{"compound": "PdNi3Si4", "space_group": "Amm2", "system": "+1% biaxial strain parallel to (100)", "method": "HSE12s", "calculated band gap [eV]": 0.00}
{"compound": "Li2MnSnSe4", "space_group": "I-4", "system": "+1.5% biaxial strain parallel to (001)", "method": "PBEsol+U+SOC", "magnetic moment [μB per atom]": 0.00}
{"compound": "HfAgZn2", "space_group": "Fm-3m", "method": "WC", "density of states within about 0.2 eV of the Fermi level [states/eV per atom]": 0.470, "mean Fermi velocity [10⁵ m/s]": 5.178}
{"compound": "ScIrSi3", "space_group": "I4mm", "method": "PET-OMat-S (machine-learned potential)", "formation energy [eV per atom]": -0.63}
{"compound": "AuAl", "space_group": "P6/mmm", "method": "MACE-MPA-0 (machine-learned potential)", "lowest optical phonon at the zone centre (negative if imaginary) [cm⁻¹]": -64.76}
{"compound": "ordered In0.75Al0.25As", "space_group": "R3m", "system": "+0.8% strain applied along the [11-20] axis", "method": "PET-OMat-S+D3(BJ) (machine-learned potential)", "energy relative to the unstrained cell [meV/atom]": 0.356, "uniaxial stress, positive in tension [GPa]": 0.559}
{"compound": "PSeCl", "space_group": "P3m1", "method": "r2SCAN+D4", "calculated band gap [eV]": 1.05}
{"compound": "Zr2Rh3Si", "space_group": "R-3m", "method": "r2SCAN meta-GGA", "density of states within about 0.2 eV of the Fermi level [states/eV per atom]": 0.543, "Drude plasma energy (mean over directions) [eV]": 4.596, "Drude plasma energy (in the basal plane) [eV]": 3.692, "Drude plasma energy (along c) [eV]": 6.008, "resistivity times mean free path, ρλ (mean over directions) [10⁻¹⁶ Ω m²]": 11.91, "resistivity times mean free path, ρλ (in the basal plane) [10⁻¹⁶ Ω m²]": 16.76}